H interstitial near the amorphous HfO2/amorphous SiO2 interface, 4.0 Å into the amorphous HfO2 from interface 2, bonded to 1 O at charge +1, bonded to 3 Hf at charge -1 by TASK (remark: one site in one model; shallow levels aren't counted; its depth differs with its charge) -> stable charge with the Fermi level at the VBM of amorphous HfO2 1 e, stable charge with the Fermi level at the CBM of amorphous HfO2 -1 e